Q: What does r2SCAN+rVV10 give for a (11-20) film of PdTe (about 10 Å thick, with Pt for the outermost Pd)?
A: The work function is 4.80 eV.

Task: estimate the r2SCAN+SOC result for the CaLa4Y(101) surface (P4/mmm) (film thickness 10.7 Å).
Answer: work function 2.86 eV

Task: estimate the HISS result for the IrRh2NiAl4(10-10) surface (R-3m) (film thickness 6.0 Å).
Answer: work function 4.51 eV

Q: What does mBEEF give for the YFeAl4(001) surface (Pmma) (film thickness 6.7 Å)?
A: The work function is 3.80 eV.